Calculated properties

Crystal; Symmetry; System; expt.; Functional; Remark; Result
CrSBr; -; two-dimensional crystal; -; DFT (LDA); -; magnetization M 1.00 μB/atom
beta′-AgZn; Pm-3m; +1% uniaxial strain along [111], other dimensions held; -; PBEsol+SOC; -; "electronic DOS in a window of about ±0.2 eV centered on the Fermi energy 0.251 states/eV per atom; average band velocity magnitude at EF 13.93 10⁵ m/s"
Ga3Al2Sb2As3; Imm2; -; -; HSE06@PBE; -; calculated smallest direct gap 1.014 eV
FeCoO3; R-3; -; -; DFT-r2SCAN; -; "electronic DOS in a window of about ±0.2 eV centered on the Fermi energy 0.674 states/eV per atom; electron spin polarization in an energy window around EF 90.27 %; maximum local spin moment 3.770 μB"
Pb2ScTaO6; Amm2; -; -; DFT-PBE; -; "density 8.586 g cm⁻³; mean nearest-neighbour (NN) spacing 2.057 angstrom; a-axis length 8.183 angstrom; b-axis lattice constant 5.849 angstrom; c-axis length 5.950 angstrom; average nearest-neighbor distance at the 12-coordinate Pb site 2.940 angstrom"
LiAlO2; P4mm; -; -; rev-vdW-DF2; doubtful; hole effective mass (harmonic mean over directions) 1.087 m₀
antifluorite Be2C; -; +1.6% biaxial strain in the (110) plane; unstrained Be2C (Fm-3m): refractive index = 2.635; DFT-PBEsol; -; "lowest zone-centre optic mode frequency (negative when imaginary) 589.2 cm^-1; average high-frequency dielectric constant 7.085; n_avg (long-wavelength limit, mean over directions) 2.662"
ordered Ga0.5Al0.5N; P3m1; +4.5% biaxial strain in the (0001) plane; -; DFT (LDA); doubtful: it includes the strain energy of another functional's geometry; elastic strain energy 76.51 meV per atom
Sc3In2Al3N8; Cm; Cm order with 50% unlike pairs; -; DFT-PBEsol; -; average volume per atom 10.6 Å³ per atom
VOF3; Pnc2; +0.75% biaxial strain in the (100) plane; -; PBE+D3(BJ); doubtful; me* 5.44 m₀
GaB2N2P; P3m1; on the lattice of AlB2N2P; -; SCAN; -; hole effective mass (harmonic mean over directions) 0.368 m₀
Ce3Ga; Pm-3m; -; -; DFT (LDA); -; lowest zone-centre optic mode frequency (negative when imaginary) 38.44 cm^-1